1. o-phase Hf0.5Zr0.5O2(100) on an amorphous SiO2 layer, Zr atom (bonded to 1 H at 2.04 Å and 6 O at 2.05 to 2.28 Å; bonded to the added H; 1.4 Å into the orthorhombic Hf0.5Zr0.5O2 from the interface) at an O vacancy with added 2 H (charge 0; 0.3 Å into the amorphous SiO2 from the interface) in a stack: HSE06 ΔSCF (remark: atoms' shifts narrowly missed their lab check; one small model of the interface; the alloy is an ordered stand-in; atoms move off their sites) ΔBE (Zr 3d, same atom, with defect minus without) -0.16 eV